[r2SCAN meta-GGA] monoclinic Mo6Ni3IrN2 (P21, No. 4): molybdenum 4d density of states at the Fermi energy per eV per molybdenum atom = 0.66, nickel 3d density of states at the Fermi energy per eV per nickel atom = 0.69, iridium 5d density of states at the Fermi energy per eV per iridium atom = 0.75, nitrogen 2p density of states at the Fermi energy per eV per nitrogen atom = 0.10
[HSE06 hybrid DFT] C10H8N2O4S (P-1): calculated energy gap = 3.15 eV
[r2SCAN+rVV10] monoclinic BaPdBr5 (C2/c, No. 15): average Bader volume per Ba atom = 28.1 Å3, average Bader volume per Pd atom = 15.5 Å3, average Bader volume per Br atom = 31.9 Å3
[HSE06 hybrid DFT] Tl3LaPu2Se6 (C2/m): calculated Eg^dir = 2.10 eV